First-principles data

## NiInSn (R3m)
SevenNet-0 (machine-learned potential) results
formation energy: -0.03 eV per atom

## AgMn2Hf3 (P4/mmm, #123)
r2SCAN+rVV10 results
formation energy: -0.06 eV per atom

## ScInAl2O6 (P-3m1)
MACE-MPA-0 (machine-learned potential) results
formation energy: -2.91 eV per atom

## 18R-ZnS (R3m)
r2SCAN meta-GGA results
formation energy: -0.98 eV per atom
lab value: ZnS (phase not stated): formation enthalpy -48.5 kcal/mol, or -1.05 eV/atom (298 K)

## ordered Ba0.5Sr0.5AuSH (P4mm, #99)
PET-MAD-S 1.6 (machine-learned potential) results
formation energy: -0.78 eV per atom

## Bi2SbGaSe6 (R3m, #160)
r2SCAN+D3(BJ)-ATM results
formation energy: -0.39 eV per atom

## Sn3FeMn2 (Cmmm, #65)
HSE06 hybrid DFT results
remark: doubtful
formation energy: -0.01 eV per atom

## C6H8B2Se4 (P-1, #2)
r2SCAN+rVV10 results
remark: doubtful: it includes the strain energy of another functional's geometry
formation energy: -0.04 eV per atom

## CdRhF6 (R-3)
MS0 results
remark: doubtful: it includes the strain energy of another functional's geometry
formation energy: -1.83 eV per atom

## Zn3Be3Se4Te2 (P3m1, #156)
DFT (PBEsol) results
formation energy: -0.55 eV per atom

## ordered La2PtPdAs1.5P0.5 (C2, #5)
SevenNet-l3i5 (machine-learned potential) results
formation energy: -1.32 eV per atom

## NbTa2S6 (P-31m, #162)
rev-vdW-DF2 results
formation energy: -1.19 eV per atom